Simulation summary

| Compound | Space group | System | Functional | Remark | Result |
|---|---|---|---|---|---|
| HfZrW2Mo2 | Imm2 | - | vdW-DF-C09 | - | average DOS within approximately ±0.2 eV of the Fermi level 0.491 states/eV per atom; G_VRH 79.37 GPa; E_VRH 212.8 GPa |
| nickel subsulfide | R32 | - | revTPSS | - | average DOS within approximately ±0.2 eV of the Fermi level 0.420 states/eV per atom |
| MnFePdNi5 | Amm2 | +1.5% equibiaxial strain in (001) | PBE | - | average DOS within approximately ±0.2 eV of the Fermi level 0.718 states/eV per atom; degree of spin polarisation around E_F -46.93 %; maximum local spin moment 3.473 μ_B; strain energy 3.657 meV atom⁻¹; mean biaxial stress (tension positive) 3.191 GPa |
| AgY2Ge2 | P4/mbm | +2% equibiaxial strain in (100) | PBE | doubtful: the average over energy may be far from the value at the Fermi level itself, and can even change the other way | average DOS within approximately ±0.2 eV of the Fermi level 0.508 states/eV per atom |